First-principles data

When Sr$_4$CoFeN$_4$ (space group Amm2) is calculated with r2SCAN, the density is 4.85 g/cm³, the energy above competing phases is 85 meV/atom and the cohesive energy is 4.23 eV/atom.
We ran r2SCAN on Na2OsF7 (space group Pnma) and found that its density is 3.69 g/cm³, its energy above competing phases is 77 meV/atom and its cohesive energy is 4.04 eV/atom.
When NiZnAsBr (space group Pmmn) is calculated with r²SCAN+rVV10, the density is 5.46 g/cm³, the energy above competing phases is 117 meV/atom, the cohesive energy is 3.22 eV/atom and the states at Fermi level is 0.34 per eV per atom.
We ran r2SCAN on RaAu2SnS4 (space group Pban) and found that its density is 6.30 g/cm³, its energy above competing phases is 38 meV/atom and its cohesive energy is 3.77 eV/atom.